## YIn3AlN5 (Imm2), on the lattice of ScIn3AlN5
mTASK results
hole mass (harmonic mean over directions): 0.618 m_e

## rhombohedral LaAlO3 (R-3c)
hybrid DFT (HSE06) results
remark: doubtful
hole mass (harmonic mean over directions): 1.566 m_e

## AsInS2 (R3m)
HLE17 results
hole mass (harmonic mean over directions): 0.422 m_e

## Ga2SeSTe (Cc)
optB88-vdW results
remark: doubtful
hole mass (harmonic mean over directions): 0.503 m_e

## Al2TeS4 (C2/m), +4.5% shear strain between [010] and [100]
r2SCAN+D3(BJ) results
hole mass (harmonic mean over directions): 0.925 m_e
energy relative to the unstrained cell: 1.008 meV/atom
shear stress: 0.309 GPa

## Na2ThSb2 (P-3m1), +1.5% shear strain between [1-100] and [11-20]
hybrid DFT (HSE06) results
remark: doubtful
hole mass (harmonic mean over directions): 0.336 m_e

## Ag3P (Pm-3m)
TASK results
hole mass (harmonic mean over directions): 0.599 m_e

## wolframite-type GaTaO4, +3% biaxial strain in the (001) plane, other dimensions held
SG4 results
remark: doubtful
hole mass (harmonic mean over directions): 2.506 m_e

## Sr2SnTe3 (P-3m1)
MVS results
hole mass (harmonic mean over directions): 0.608 m_e

## NaHg2GaS4 (P1)
optB88-vdW results
hole mass (harmonic mean over directions): 0.439 m_e

## RbKNaSb (P6_3mc)
TASK results
hole mass (harmonic mean over directions): 1.068 m_e

## CdS (R3m), +3% uniaxial strain along [1-100], other dimensions held
DFT (PBEsol) results
hole mass (harmonic mean over directions): 0.311 m_e
energy relative to the unstrained cell: 5.171 meV/atom
uniaxial stress, positive in tension: 2.519 GPa
measured: unstrained CdS (P63mc): hole mass 0.8 m_e (density-of-states)

## Ne (P6_3/mmc)
SOGGA results
remark: doubtful
hole mass (harmonic mean over directions): 6.165 m_e

## YSeF (P6_3/mmc), on the lattice of YSF
DFT (PBEsol) results
hole mass (harmonic mean over directions): 0.409 m_e

## C17H10N5O8Te4 (P-1)
r2SCAN+D3(BJ) results
remark: doubtful
hole mass (harmonic mean over directions): 1.228 m_e

## HgO (P3_221), +2% uniaxial strain along [11-20], other dimensions held
HSE06+D3 results
remark: doubtful
hole mass (harmonic mean over directions): 1.662 m_e